First-principles data

The (010) surface of NiSbAs [Pmn21] (9.8 Å film) was studied in MACE-MPA-0 (machine-learned potential), where its surface formation energy equals 1.0 J m-2.
Mn8Co4Si3Ge [P-43m] was studied in DFT (PBEsol) (remark: doubtful: the cells may be in different spin or electronic states, so their differences needn't come from the stated change), where its formation energy referenced to the F4̄3m phases of Mn₂CoGe and Mn₂CoSi equals 1.065 meV per atom.